Computed values

With r2SCAN meta-GGA, we obtain for an O atom (bonded to 2 In and 1 Ga; 3.17 Å from the defect) at an O vacancy (charge 0; the missing O was bonded to 2 In, 1 Ga and 1 Zn; nearest metals In at 1.4 Å, Ga at 1.7 Å, In at 2.5 Å, Zn at 2.6 Å and In at 3.5 Å) in amorphous In-Ga-Zn oxide (In:Ga:Zn = 10:1:1) (remark: not checked against measurements; a learned potential made the glass; with the core hole its sign may differ) an initial-state contribution to the O 1s binding energy shift from the average over O atoms in the defect-free film of -0.18 eV and an O 1s BE shift (initial state only, same atom, defective minus pristine) of -0.10 eV.
With r2SCAN meta-GGA, we obtain for an O atom (bonded to 3 Ga; 2.81 Å from the defect) at interstitial H (charge -1; as H on metal; nearest metals Ga at 1.6 Å, Ga at 1.6 Å, Ga at 2.9 Å, Ga at 3.0 Å and Ga at 3.3 Å) in Ga-Zn-O in the amorphous phase (Ga:Zn at. ratio 5:1) (remark: not checked against measurements; a learned potential made the glass; usually not the lowest form at this charge; without the cell's charged background, about 0.2 eV higher per unit of positive charge; with the core hole its sign may differ) an initial-state contribution to the O 1s binding energy shift from the average over O atoms in the defect-free film of 0.52 eV and an O 1s BE shift (initial state only, same atom, defective minus pristine) of -0.14 eV.
With r2SCAN meta-GGA, we obtain for an O atom (bonded to 1 In and 3 Zn; 3.06 Å from the defect) at an O vacancy with one H 4.2 Å away (charge -1; as H on metal; the missing O was bonded to 4 Zn; the metals nearest to the vacant site are Zn at 1.5 Å, Zn at 1.7 Å, In at 2.1 Å, Zn at 2.7 Å and Zn at 3.3 Å) in amorphous In-Ga-Zn-O (In:Ga:Zn = 1:1:4) (remark: not checked against measurements; a learned potential made the glass; it may ionize in a larger cell; metals trap two of the electrons, and in HSE06 such forms are almost never as stable as charge +1; without the cell's charged background, about 0.2 eV higher per unit of positive charge; with the core hole its sign may differ) an initial-state contribution to the O 1s binding energy shift from the average over O atoms in the defect-free film of -0.07 eV and an O 1s BE shift (initial state only, same atom, defective minus pristine) of 0.16 eV.
Calculations on an O atom (bonded to 4 In; 3.16 Å from the defect) at an O vacancy holding one H (charge +1; as H on metal; the missing O was bonded to 4 In; nearest metals In at 1.9 Å, In at 2.4 Å, In at 2.4 Å, In at 2.8 Å and Zn at 3.5 Å) in In-Zn-O in the amorphous phase (In:Zn at. ratio 2:1) with r2SCAN meta-GGA (remark: not checked against measurements; a learned potential made the glass; without the cell's charged background, about 0.2 eV higher per unit of positive charge; with the core hole its sign may differ) yield an initial-state contribution to the O 1s binding energy shift from the average over O atoms in the defect-free film of -0.35 eV and an O 1s BE shift (initial state only, same atom, defective minus pristine) of 0.04 eV.
Calculations on an O atom (bonded to 2 In, 1 Ga and 1 Zn; 2.84 Å from the defect) at an O vacancy holding one H (charge +1; as H on metal; the missing O was bonded to 1 Ga and 3 Zn; nearest metals Zn at 1.8 Å, Zn at 1.8 Å, Zn at 2.2 Å, Ga at 2.7 Å and Zn at 3.3 Å) in amorphous In-Ga-Zn-O (In:Ga:Zn = 1:1:2) with r2SCAN meta-GGA (remark: not checked against measurements; a learned potential made the glass; without the cell's charged background, about 0.2 eV higher per unit of positive charge; with the core hole its sign may differ) yield an initial-state contribution to the O 1s binding energy shift from the average over O atoms in the defect-free film of 0.10 eV and an O 1s BE shift (initial state only, same atom, defective minus pristine) of 0.04 eV.
Calculations on interstitial H (charge -1) in In-Zn-O in the amorphous phase (In:Zn at. ratio 1:5) with r2SCAN meta-GGA (remark: not checked against measurements; a learned potential made the glass; without the cell's charged background, about 0.2 eV higher per unit of positive charge; with the core hole its sign may differ; some sites aren't minima in HSE06; some sites include a lasting rearrangement of the glass; most sites probably have a lower form) yield an initial-state O 1s ⟨E_B(with defect) − E_B(without defect)⟩ over the same O atoms within 4 Å of the defect (average of 24 sites) of -0.08 eV, a lowest of 24 per-site averages of the initial-state O 1s XPS binding energy shift for oxygen within 4 Å of the defect, with respect to the same atoms in its absence of -0.24 eV and an initial-state O 1s ⟨E_B(with defect) − E_B(without defect)⟩ over the same O atoms within 4 Å of the defect (maximum of 24 sites) of 0.18 eV.
Calculations on an O atom (bonded to 3 In; 3.13 Å from the defect) at an O vacancy (charge +2; the missing O was bonded to 3 In; nearest metals In at 2.1 Å, In at 2.2 Å, In at 2.4 Å, In at 2.8 Å and In at 3.3 Å) in amorphous In2O3 with r2SCAN meta-GGA (remark: not checked against measurements; a learned potential made the glass; without the cell's charged background, about 0.2 eV higher per unit of positive charge; with the core hole its sign may differ) yield an initial-state contribution to the O 1s binding energy shift from the average over O atoms in the defect-free film of -0.05 eV and an O 1s BE shift (initial state only, same atom, defective minus pristine) of 0.20 eV.
Calculations on an O atom (bonded to 4 In; 3.88 Å from the defect) at an O vacancy holding two H (charge 0; as two H on metals; the missing O was bonded to 3 In; nearest metals In at 1.8 Å, In at 2.2 Å, In at 2.3 Å, In at 3.1 Å and In at 3.3 Å) in amorphous In-Zn oxide (In:Zn = 5:1) with r2SCAN meta-GGA (remark: not checked against measurements; a learned potential made the glass; includes a lasting rearrangement of the glass; with the core hole its sign may differ) yield an initial-state contribution to the O 1s binding energy shift from the average over O atoms in the defect-free film of 0.47 eV and an O 1s BE shift (initial state only, same atom, defective minus pristine) of 0.07 eV.